Computed values

Formula  Space group  System  experiment  Theory  Remark  Result
Ba12Zn11PdZr2S28  Fmm2  -  -  r2SCAN, without spin-orbit coupling, over all directions  -  effective mass of electrons 3.39 m_0
Ti15O14N7  P-3  -  -  r2SCAN  -  V/N 10.6 A^3/atom
CoAsTe  P2_13  -  -  r2SCAN  -  computed direct gap Eg^dir 0.73 eV
NaCaSb  F-43m  -  -  G0W0 with the Bethe-Salpeter equation (from r2SCAN)  -  lowest direct exciton energy (G0W0+BSE) 2.75 eV
Cu4TeSe  P3m1  -  -  r2SCAN  -  V/N 18.2 A^3/atom
Ta2NiPt3  Pmm2  neutral vacant Ni site (VNi), nickel chemical potential at its upper limit  -  r2SCAN  -  formation energy E_f 1.58 eV
Al2UO6  P-31m  -  -  r2SCANh  -  V/N 10.3 A^3/atom
TaNi2Pt  Pmn21  (012) surface, no spin  -  r2SCAN  -  surface energy 2.55 J m-2
Ti2Nb21S43  R3  -  -  r2SCAN+rVV10  the magnetic order is undecided  magnetic moment per atom 0.01 Bohr magnetons per atom
YZr2N3  P-3m1  -  -  r2SCAN  -  bulk modulus B 230 GPa
Mo2Re3O2N8H5  Cm  carriers: electrons  -  HSE06  -  effective mass m* of electrons along the axis of smallest mass from the HSE06 hybrid functional 0.31 m_0; assured HSE06 electron DOS effective mass 1.34 m_0; HSE06 Fermi surface complexity factor for electrons 7.8; assured n-type complexity factor calculated with the HSE06 hybrid functional 4.4; HSE06 minimum direct CB1–CB2 splitting near the CBM 0.35 eV; min[E_CB2(k) − E_CB1(k)] for k near the CBM (HSE06, up to 5 eV) 0.35 eV
H-type lanthanum pyrosilicate  P-1  -  -  HSE06  -  formation enthalpy -3.35 eV atom⁻¹
MgB2C2  P-3m1  -  -  r2SCAN  -  crystal density 3.15 g/cm3; atomization energy per atom 5.88 eV atom⁻¹
BiIn2O3F3  P2/c  -  -  r2SCAN  -  magnetic moment per atom 0.00 Bohr magnetons per atom
ZnS  P42/mnm  -  ZnS (phase not stated): density = 4.08 g/cm³ (CVD), cohesive energy = 615.51 kJ/mol, or 3.1897 eV per atom (enthalpy of atomisation at 298.15 K)  r2SCAN  -  crystal density 3.93 g/cm3; decomposition energy ΔEd (compound minus competing phases) 51 meV atom⁻¹; atomization energy per atom 3.14 eV atom⁻¹
RbSc3Zr2N6  P-3m1  -  -  r2SCAN  -  V/N 13.1 A^3/atom
LiCaCuSi  Pmmn  (012) surface plane  -  r2SCAN  perhaps lowered by a distortion  surface energy 0.70 J m-2
Tl2TaF7  P2_1/c  -  -  r2SCAN  -  magnetic moment per atom 0.00 Bohr magnetons per atom
Li4Ca3Ge2N6  C2/m  -  -  r2SCAN  -  ε∞ (r2SCAN) 4.99
Pr3Cu4Sn4  Immm  -  -  r2SCAN  4f moments left out  magnetic moment per atom 0.00 Bohr magnetons per atom
Cd3Sn2TeI4Br4  P-3m1  -  -  r2SCAN+rVV10  -  crystal density 5.48 g/cm3; decomposition energy ΔEd (compound minus competing phases) 34 meV atom⁻¹; atomization energy per atom 2.52 eV atom⁻¹
Os3Si4P3  Im-3m  -  -  r2SCAN  -  computed direct gap Eg^dir 1.43 eV
HfZrAgH3  P4/nmm  (102) surface plane  -  r2SCAN  -  E_vac − EF 4.01 eV
MnAu3Sn4  P-3m1  -  -  r2SCAN  -  bulk modulus B 79 GPa